{"formula": "barium magnesium arsenide (BaMg2As2)", "sg": "I4/mmm", "xc": "B1WC", "calculated smallest direct gap [eV]": 1.889}